Within PET-OMat-S (machine-learned potential), PdMg4 [Ccce] (remark: without LO-TO splitting) is found to have a highest-frequency Γ mode without LO–TO splitting of 257 cm-1.